Computed values

Crystal  Space group  Theory  Reflectivity for light of wavelength 450 nm [%]  Reflectivity for light of wavelength 550 nm [%]  Reflectivity for light of wavelength 633 nm [%]  Reflectivity for light of wavelength 650 nm [%]
SnSiP  Cmcm, orthorhombic  r2SCAN+rVV10  49  44  52  54